First-principles data

| compound | space group | case | method | result |
|---|---|---|---|---|
| rhombohedral GaAlB₂O₆ | No. 148 | oxygen-site fluorine | r2SCAN, against HSE06's band edges | defect's donor level, below the conduction-band bottom 1.19 eV; defect's acceptor level, above the valence-band top 5.87 eV; depth of F's deepest level 1.19 eV |
| tetragonal ordered Mg₀.₅Zn₀.₅Te | No. 122 | hydrogen interstitial | r2SCAN, against HSE06's band edges | defect's donor level, below the conduction-band bottom 1.50 eV; defect's acceptor level, above the valence-band top 1.22 eV; defect's deepest level, from the nearer band edge 1.22 eV; formation energy of interstitial H⁺ at the valence-band top 0.84 eV |
| rhombohedral Y₂O₃ | No. 167 | potassium interstitial | r2SCAN, against HSE06's band edges | defect's donor level, below the conduction-band bottom 0.68 eV; defect's deepest level, from the nearer band edge 0.68 eV |
| orthorhombic TaCu₂AgTe₂S₂ | No. 16 | hydrogen interstitial | r2SCAN, against HSE06's band edges | defect's donor level, below the conduction-band bottom 1.23 eV; defect's acceptor level, above the valence-band top 0.96 eV; defect's deepest level, from the nearer band edge 0.96 eV; formation energy of interstitial H⁺ at the valence-band top 1.35 eV |
| 3C-SiC | No. 216 | hydrogen interstitial | r2SCAN+rVV10, against HSE06's band edges | defect's donor level, below the conduction-band bottom 0.43 eV; defect's acceptor level, above the valence-band top 1.79 eV; defect's deepest level, from the nearer band edge 0.43 eV; formation energy of interstitial H⁺ at the valence-band top 1.26 eV |